First-principles data

1. Ga6N5Sb [Pm]: HSE06 electronic density of states near the Fermi level (within about 0.4 eV) 0.086 states/eV per atom
2. In7GaSe8, neutral vacant indium site (VIn) (site 1 of 3) in a sheet, 32-atom simulation cell, with respect to the elemental phases: HSE06 (remark: doubtful: it includes the strain energy of another functional's geometry) formation enthalpy 3.36 eV
3. Be3Zn2CdSe3Te3 [P31m]: PBEsol mass density 5.339 g/cm3, mean nearest-neighbour distance 2.347 Å, length of lattice vector a 6.951 Å, unit cell dimension c 6.615 Å, mean interatomic distance between cadmium and its 4 nearest neighbouring atoms 2.658 Å, mean interatomic distance between zinc and its 4 nearest neighbouring atoms 2.478 Å
4. AgAt(110) surface [F-43m], 7.0 Å thick: HLE17 calculated lowest direct bandgap 2.264 eV
5. Sc3Ni2Ga(110) surface [P4/mmm], 11.2 Å thick: HISS E_vac − E_F 3.59 eV
6. SiO2 [P6_322], rhenium substitutional on silicon (ReSi), on 1 of 12 sublattice sites: r²SCAN cell spin magnetic moment 1 μ_B
7. TiNi4 [I4/m], (110) surface, 4.0 Å film: PBEsol E_vac − E_F 4.69 eV
8. Fe5Pt2PdNi2 [P4/mmm]: PBEsol+DMFT maximum PM-phase persistent d-shell moment 2.625 μ_B, highest instantaneous on-site magnetic moment of the d electrons 2.820 μ_B
9. Mg2Rh6C [Fm-3m], phosphorus substitutional on carbon (PC), on 1 of 4 sublattice sites: AM05 electronic density of states near the Fermi level (within about 0.4 eV) 0.817 states/eV per atom
10. Ba4InO, (001) film, about 9 Å thick (on the ordered crystal's own axes): HSE06 calculated band gap 0.00 eV
11. Ag8Al [I4/mmm]: PET-OMAD-S (machine-learned potential) lowest optical phonon frequency at Γ (imaginary shown as negative) 88.37 1/cm
12. BaLaSiGe [Cmc2_1]: r²SCAN mass density 5.262 g/cm3, mean nearest-neighbour distance 2.918 Å, length of lattice vector a 4.686 Å, lattice constant b 14.92 Å, unit cell dimension c 6.805 Å, mean interatomic distance between silicon and its 2 nearest neighbouring atoms 2.535 Å